{"compound": "Ga3OCl5", "space_group": "P-1", "method": "HSE06", "calculated smallest direct band-gap energy Eg,dir [eV]": 4.76}